| Formula | Case | Method | Remark | ¹⁷O quadrupole coupling C_Q (eQV_zz/h) [MHz] |
|---|---|---|---|---|
| a-InGaZnO<sub>4</sub> at a low density of 4.75 g/cm³ | O atom (bonded to 1 In, 1 Ga and 1 Zn; 3.28 Å from the defect) at interstitial H (charge -1; as H on metal; nearest metals In at 1.7 Å, In at 3.0 Å, Ga at 3.2 Å, In at 3.3 Å and Zn at 3.6 Å) | LAK on r²SCAN geometries | such values missed their lab check; a learned potential made the glass; usually not the lowest form at this charge | 5.00 |